Calculated properties

formula	symmetry	method	max. principal BEC of V [e]
Ca1 Ho1 O6 V2	Pc	derived from Berry phases for the Born charges (r2SCAN+U)	7.83
orthorhombic CrVO4	Cmcm	derived from Berry phases for the Born charges (r2SCAN)	4.86
Ag1 O6 V2	P-1	derived from Berry phases for the Born charges (r2SCAN)	6.97
Fe2V4O13	P21/c	derived from Berry phases for the Born charges (r2SCAN+U)	5.72
Ca2 O3 V1	P-3m1	derived from Berry phases for the Born charges (r2SCAN+U)	1.92